First-principles data

Crystal  Symmetry  Case  Method  Remark  Work function [eV]
(112̄0)-oriented Hf₂CSe MAX phase surface  -  6.8 Å film  HSEsol  -  3.79
Mg3Sc4Hf  P4/mmm  (110) surface, 6.8 Å film  HSE06  -  3.25
(001)-oriented CuTeSe surface  P2₁3  9.4 Å film  r²SCAN  -  5.17
(010)-oriented Ca₃Co₄Ga₂ surface  C2/m  6.1 Å film  HSE06  doubtful  3.16
(001)-oriented Ca₃RhCu surface  Pmmn  19.4 Å film  r²SCAN  -  3.27
(112̄0)-oriented Ir₃RhCo₄ surface  R3m  4.0 Å film  PBEsol  -  4.73
TiBi2  I4/mcm  (101) surface, 8.9 Å film  r²SCAN  -  4.04
Ta2S  -  Cl substituting for S in a sheet, 1 in 8  optB88-vdW  doubtful  4.76
(001)-oriented AuAg₃ surface  Cmcm  9.4 Å film  r²SCAN  -  4.45
(001)-oriented Ni₅GeAs₂ surface  Immm  5.6 Å film  LDA  -  5.05
In₇GaSe₈  -  neutral Ga antisite on the Se site (site 3 of 4) in a sheet, 32-atom cell  r²SCAN+D3(BJ)  doubtful  5.36
CrCoP  Pnma  (001) surface, 13.1 Å film  PBEsol  -  4.41
MgIn2Ga2  P4/mbm  (100) surface, 10.8 Å film  WC  -  4.00
(100)-oriented PdAg₅ surface  Cmmm  8.1 Å film  HSE06  -  4.30
Au2Ag8Zn  -  (001) film, about 12 Å thick (on the ordered crystal's own axes), with Cd for the outermost Ag  PBEsol  -  4.18
SrIn₂Bi  -  (100)-cut slab, about 10 Å thick (on the ordered crystal's own axes)  TM  -  3.41